Simulation summary

* B2 AlRu: GGA-PBE (remark: doubtful: it includes the strain energy of another functional's geometry) energy relative to the P213 structure -168.0 meV/atom
* RuSi (F-43m): r2SCAN meta-GGA energy relative to the P213 structure 918.5 meV/atom
* CoSi (P6_3/mmc): RPBE (remark: doubtful: it includes the strain energy of another functional's geometry) energy relative to the P213 structure 649.3 meV/atom
* OsSi (P63/mmc), started as wurtzite: GGA-PBEsol energy relative to the P213 structure 868.5 meV/atom
* FeSi (Fm-3m): DFT-LDA (remark: not the ground state; doubtful: it includes the strain energy of another functional's geometry) energy relative to the P213 structure 872.0 meV/atom
* fluorite O2Si: GGA-PBE energy relative to the P213 structure 1267 meV/atom
* CoGe (F-43m): PW91 (remark: doubtful: it includes the strain energy of another functional's geometry) energy relative to the P213 structure 637.1 meV/atom
* NiSi (P6_3/mmc), started as wurtzite: GGA-PBEsol (remark: doubtful: it includes the strain energy of another functional's geometry) energy relative to the P213 structure 462.6 meV/atom
* MgPt (Pm-3m): WC (remark: doubtful: it includes the strain energy of another functional's geometry) energy relative to the P213 structure -126.0 meV/atom
* MnSi (Pm-3m): DFT-LDA (remark: doubtful: it includes the strain energy of another functional's geometry) energy relative to the P213 structure 87.40 meV/atom
* AlPt (R-3m): GGA-PBE (remark: doubtful: it includes the strain energy of another functional's geometry) energy relative to the P213 structure 252.2 meV/atom